Relaxed structures from a DFT study of the aqueous equilibrium [Ru(OH)4(H2O)2] + HSO4⁻ + H⁺ ⇌ [RuO(SO4)(H2O)4] + H2O; ligand, in any protonation state: sulfate

They can include metastable forms and fragments. Learned potentials proposed many of the starting structures.

A dissolved species (8 H, 9 O, 1 Ru and 1 S atoms, triplet), relaxed in B3LYP-D4 in a continuum of water:
19
pbc="F F F"
Ru -0.375 0.637 0.107
O 1.269 0.367 -1.068
S 2.34 -0.723 -0.811
O 2.793 -0.573 0.593
O 1.675 -2.03 -1.004
O 3.409 -0.49 -1.769
O -1.346 1.221 -1.65
O -2.206 0.667 1.139
O 0.536 -0.139 1.805
O -0.865 -1.445 -0.424
O 0.025 2.28 0.533
H -2.125 0.723 2.108
H -0.845 0.984 -2.452
H -1.245 -1.961 0.306
H 0.52 0.463 2.568
H -2.815 1.381 0.879
H -2.236 0.84 -1.765
H -0.008 -1.889 -0.667
H 1.498 -0.313 1.573

A dissolved species (6 H, 8 O, 1 Ru and 1 S atoms, triplet), relaxed in B3LYP-D4 in a continuum of water:
16
pbc="F F F"
Ru -0.146 -0.149 -0.42
O 0.094 1.881 -0.394
S -1.286 2.215 0.235
O -1.764 0.755 0.454
O -1.12 2.895 1.499
O -2.133 2.899 -0.716
O 0.737 -0.251 1.614
O -0.822 -0.238 -2.024
O 1.767 -0.774 -1.041
O -0.609 -2.209 -0.095
H 0.194 0.078 2.35
H -0.21 -2.547 0.726
H 2.153 -0.236 -1.754
H -0.282 -2.793 -0.802
H 1.817 -1.699 -1.344
H 1.607 0.172 1.714

A dissolved species (8 H, 9 O, 1 Ru and 1 S atoms, triplet), relaxed in B3LYP-D4 in a continuum of water:
19
pbc="F F F"
Ru 0.572 -0.036 -0.564
O 0.896 -0.281 1.435
S -0.147 -0.871 2.417
O -1.278 0.08 2.467
O 0.523 -1.015 3.7
O -0.59 -2.173 1.861
O -1.154 1.186 0.043
O 1.742 1.689 -0.387
O -0.693 -1.681 -0.687
O 0.062 0.483 -2.536
O 1.941 -0.999 -1.056
H -1.409 0.905 0.963
H -1.944 1.076 -0.511
H 1.922 1.922 0.542
H 1.349 2.483 -0.793
H -1.58 -1.461 -1.021
H -0.805 -2.039 0.248
H 0.734 1.007 -3.008
H -0.141 -0.275 -3.113

A dissolved species (8 H, 9 O, 1 Ru and 1 S atoms, singlet), relaxed in B3LYP-D4 in a continuum of water:
19
pbc="F F F"
Ru -0.469 -0.588 0.016
O -0.295 1.383 0.055
S 0.753 2.27 -0.719
O 0.836 1.746 -2.094
O 2.02 2.085 0.008
O 0.236 3.623 -0.654
O -2.018 -0.709 -0.973
O 1.421 -0.283 1.144
O -1.593 -0.313 1.765
O 0.619 -0.847 -1.748
O -0.051 -2.355 0.429
H -2.82 -0.638 -0.419
H 2.055 -0.995 0.959
H 1.859 0.556 0.85
H -1.079 0.106 2.478
H -1.966 -1.126 2.15
H 0.778 0.064 -2.124
H 0.115 -1.34 -2.419
H -0.4 -2.639 1.295

A dissolved species (6 H, 8 O, 1 Ru and 1 S atoms, singlet), relaxed in B3LYP-D4 in a continuum of water:
16
pbc="F F F"
Ru -0.185 0.481 0.55
O 0.992 -0.14 -0.782
S 0.807 -1.432 -1.766
O 1.683 -1.116 -2.876
O 1.214 -2.573 -0.965
O -0.616 -1.46 -2.131
O 1.344 1.805 1.089
O -1.777 -0.784 0.104
O -0.17 -0.238 2.236
O -1.303 1.896 0.219
H 1.077 2.742 1.068
H 2.128 1.738 0.514
H -2.189 1.58 -0.053
H -1.583 -1.223 -0.77
H 0.488 0.217 2.801
H -1.91 -1.491 0.761

A dissolved species (6 H, 8 O, 1 Ru and 1 S atoms, singlet), relaxed in B3LYP-D4 in a continuum of water:
16
pbc="F F F"
Ru 0.201 -0.545 -0.38
O 0.814 2.078 1.857
S 0.078 2.455 0.67
O 0.387 1.525 -0.478
O -1.469 2.241 0.965
O 0.19 3.824 0.242
O 1.918 -0.738 0.256
O 0.037 -2.633 -0.297
O -0.079 -0.488 -2.199
O -1.23 -0.381 0.795
H -1.64 1.262 1.071
H 2.347 0.132 0.38
H -0.62 -3.023 -0.902
H 0.875 -3.097 -0.477
H -0.195 -1.38 -2.582
H -1.615 -1.232 1.08

A dissolved species (8 H, 9 O, 1 Ru and 1 S atoms, singlet), relaxed in B3LYP-D4 in a continuum of water:
19
pbc="F F F"
Ru 0.521 -0.704 -0.21
O -1.572 -0.773 -0.287
S -2.481 0.407 -0.472
O -3.858 -0.004 -0.487
O -2.328 1.267 0.856
O -2.035 1.233 -1.581
O 0.478 -1.227 1.609
O 2.608 -0.817 -0.128
O 0.356 1.314 0.958
O 0.751 0.614 -1.549
O 0.495 -2.294 -1.142
H 0.747 1.245 1.846
H -0.112 0.992 -1.816
H 2.962 -0.822 0.78
H 0.817 2.042 0.506
H -0.434 -1.23 1.954
H 1.401 -2.636 -1.27
H -1.363 1.466 1.014
H 3.047 -0.074 -0.581

A dissolved species (8 H, 9 O, 1 Ru and 1 S atoms, singlet), relaxed in B3LYP-D4 in a continuum of water:
19
pbc="F F F"
Ru -0.473 -0.626 -0.004
O -0.306 1.339 0.105
S 0.746 2.256 -0.631
O 0.846 1.774 -2.02
O 2.005 2.056 0.104
O 0.221 3.604 -0.531
O -2.019 -0.715 -0.998
O 1.419 -0.368 1.136
O -1.621 -0.434 1.738
O 0.628 -0.831 -1.767
O -0.069 -2.412 0.35
H -2.816 -0.665 -0.433
H 2.058 -1.063 0.907
H 1.849 0.489 0.886
H -1.654 0.493 2.039
H -1.288 -0.943 2.499
H 0.79 0.092 -2.109
H 0.13 -1.302 -2.459
H -0.445 -2.742 1.187

A dissolved species with 12 outer waters (32 H, 21 O, 1 Ru and 1 S atoms, triplet), relaxed in B3LYP-D4 in a continuum of water:
55
pbc="F F F"
Ru 1.261 0.712 0.424
O 2.576 -0.083 -0.969
S 3.086 -1.525 -0.969
O 3.572 -1.851 0.393
O 1.917 -2.399 -1.291
O 4.127 -1.626 -1.977
O 0.078 1.411 -1.12
O -0.243 1.299 1.754
O 2.383 -0.073 1.989
O 0.144 -1.191 0.306
O 2.129 2.224 0.531
H -0.192 0.762 2.589
H 0.231 1.044 -2.053
H 0.022 -1.697 1.158
H 1.818 -0.315 2.767
H -1.126 1.136 1.319
H -0.884 1.321 -0.878
H 0.653 -1.803 -0.285
H 2.878 -0.863 1.659
O -0.036 -2.699 2.504
H -0.762 -3.339 2.549
H 0.8 -3.222 2.337
O -2.28 1.126 0.077
H -2.698 0.33 -0.301
H -2.913 1.885 0.066
O -0.198 -2.042 -3.126
H -0.952 -1.918 -2.51
H 0.569 -2.228 -2.544
O 0.482 0.535 -3.53
H -0.117 0.956 -4.165
H 0.205 -0.42 -3.492
O -1.111 4.108 1.54
H -2.012 3.914 1.202
H -0.748 3.236 1.783
O -3.522 3.512 0.168
H -3.298 3.955 -0.693
H -4.441 3.744 0.366
O -2.207 -1.422 -1.162
H -2.707 -2.197 -0.863
H -1.437 -1.362 -0.551
O 2.264 -3.923 1.871
H 2.765 -3.195 1.448
H 2.015 -4.487 1.102
O 0.382 -0.375 3.749
H 0.116 -1.294 3.498
H 0.351 -0.314 4.716
O 1.66 -5.074 -0.595
H 0.731 -5.312 -0.737
H 1.742 -4.156 -0.937
O -2.547 4.66 -2.091
H -2.656 4.115 -2.885
H -1.604 4.527 -1.811
O -0.05 4.269 -1.045
H -0.342 4.309 -0.104
H 0.125 3.315 -1.178
